r2SCAN meta-GGA run on AuNaSe [Cmme, No. 67] finished: lowest zone-centre optic mode frequency (negative when imaginary) = 46.10 cm⁻¹
DFT (PBEsol) run on CoLa2O12Sr2W2 [R-3m, No. 166] finished: average volume per atom = 12.4 A^3/atom
HSE06+BSE run on SrPb2Te3 [P-3m1] finished: median energy of optical transitions = 2.965 eV
r²SCAN+D3(BJ) run on C8H5ClN4 [P-1, No. 2], ε_biax = +1% in the (001) plane, all other strains zero (remark: doubtful: a control may not isolate what it is meant to, or may not be quite as described) finished: theoretical Eg (direct) = 3.038 eV